Calculated properties

When gaseous Cu(nacnac)(NH3) (nacnac: N,N'-dimethyl-2,4-pentanediiminato) is calculated with PBE0-D3(BJ), the shortest Cu-N distance (centre to ligand) is 1.923 Å, the longest Cu-N distance (centre to ligand) is 2.006 Å, the intrinsic atomic orbital charge on the central Cu is 0.63 e and the Bader charge on the central Cu is 0.57 e.
We ran ωB97X-D3(BJ) on gaseous Cu(nacnac)(NH3)⁻ (doublet, in loosely held pieces, anion of: ammine(N,N'-dimethyl-2,4-pentanediiminato)copper) (remark: the ion is at best metastable) and found that its shortest Cu-N distance is 1.990 Å.
When gaseous Cu(iPr-amd)2 (iPr-amd: N,N'-diisopropylacetamidinato) is calculated with PBE0-D3(BJ), the shortest Cu-N distance (centre to ligand) is 1.982 Å, the longest Cu-N distance (centre to ligand) is 2.010 Å, the intrinsic atomic orbital charge on the central Cu is 1.15 e and the Bader charge on the central Cu is 1.08 e.
We ran PBE0-D3(BJ) on gaseous Cu(guan) (guan: N,N'-diisopropyl-2-dimethylamidoguanidinato) and found that its shortest Cu-N distance (centre to ligand) is 1.994 Å, its longest Cu-N distance (centre to ligand) is 1.997 Å, its intrinsic atomic orbital charge on the central Cu is 0.62 e and its Bader charge on the central Cu is 0.55 e.